According to hybrid DFT (HSE06), the N interstitial ($\mathrm{N_{i}}$) in m-HfO$_2$ (spin magnetic moments of 0 and 1 μB in charge states +1 and 0, respectively, metastable in charge state 0) (remark: depends on the cell's size; the host also self-traps holes; such energies were too low in their lab check) has a vertical emission energy for recombination of a valence band hole with the defect in charge state 0 of 4.59 eV.
At the hybrid DFT (HSE06) level, a silicon–nitrogen divacancy ($\mathrm{v_{Si}}$–$\mathrm{v_{N}}$) in beta-Si$_3$N$_4$ (N site surrounded by 3 Si atoms averaging 1.74 Å away, m$_{tot}$(q = -1) = 0 μB, m$_{tot}$(q = -2) = 1 μB, q = -2 not in its ground-state configuration) (remark: a lower electronic state was found; one charge is never the lowest (negative U); such energies were too low in their lab check) shows a vertical emission energy for radiative capture of an electron by the defect in charge state -1 of 0.08 eV, a Franck-Condon photoionization energy for electron release from charge -2 of 5.54 eV, a vertical emission energy for recombination of a valence band hole with the defect in charge state -2 of 0.23 eV and a vertical photoionization energy for hole emission from charge state -1 of 5.69 eV.